{"compound": "glassy Nb2O5–SiO2–TiO2 (37.9 mol% Nb2O5, 40 mol% SiO2, 22.1 mol% TiO2)", "method": "r2SCAN+rVV10", "remark": "a learned potential made the glass", "density (d) [g/cc]": 3.582, "modulus of elasticity in tension [GPa]": 69.0, "average cation CN": 5.01, "mean bond length ⟨d⟩ [Å]": 1.861, "energy of formation [eV/atom]": -2.92}
{"compound": "glassy Bi2O3–Al2O3–SiO2 (46.8 mol% Bi2O3, 36.7 mol% Al2O3, 16.5 mol% SiO2)", "method": "r2SCAN+rVV10", "remark": "a learned potential made the glass", "density (d) [g/cc]": 6.395, "modulus of elasticity in tension [GPa]": 66.5, "average cation CN": 4.65, "mean bond length ⟨d⟩ [Å]": 2.051, "energy of formation [eV/atom]": -2.25}